Calculated properties

formula  case  functional  remark  net Mo deposition per ALD cycle at 300 °C [atoms/nm²]
thermal Mo ALD recipe on Mo(111) with the acetylacetonate MoO2(C5H7O2)2 dosed first and NH3 second  doses: 10 Pa for 2 s then 100 Pa for 10 s, with 5 s purges, acac: acetylacetonate  a mean-field microkinetic model on optB88-vdW//rev-vdW-DF2 (worse than guessing on published processes)  this model missed its lab check; the precursor already loosens a ligand as it lands; the model has no sink for the precursor's carbon, so any that stays limits growth; saturation is unsure, as dense layers rebuild the surface; no growth of Mo, with solid MoC favoured; that may be false, as this functional puts deposition too far uphill  0.00